First-principles data

Compound; Space group; System; Method; Remark; Result
Au2AgSn; Cmcm; -; LDA (VWN); -; electronic density of states near the Fermi level (within about 0.2 eV) 0.302 states/eV per atom
PtCuAl2; P4mm; Au_Pt, sublattice concentration 1/8; PET-OMat-S (machine-learned potential); -; energy of substitution 1.1 eV
InGaN2; Pmc21; neutral N vacancy (site 2 of 2), 32-atom cell; GGA-PBE; -; "mean outward relaxation of the nearest neighbours around the defect 0.005 angstrom; largest host-atom relaxation distance 0.208 angstrom"
ordered Sn0.25Ge0.75O2; P2; V_Ge^{0} (site 1 of 3), 24-site supercell; rSCAN; -; "total spin moment per cell 4 Bohr magnetons; largest atomic spin magnetic moment 0.641 Bohr magnetons"
monoclinic CoGe; C2/m; (100) surface, 5.7 Å film; GGA-PBEsol; -; surface energy per unit area 2.0 J m⁻²
fcc La; Fm-3m; (001) surface, 10.2 Å film; GGA-PBE; -; electronic density of states near the Fermi level (within about 0.2 eV) 1.976 states/eV per atom
C; Fmmm; O substituting for C, 1 in 48; r2SCAN+rVV10; doubtful; "total spin moment per cell 0.222 Bohr magnetons; largest atomic spin magnetic moment 0.027 Bohr magnetons"
orthorhombic MoO3; -; 2D sheet, 1L nanosheet; vdW-DF2; -; harmonic mean of the directional hole effective masses 1.261 m₀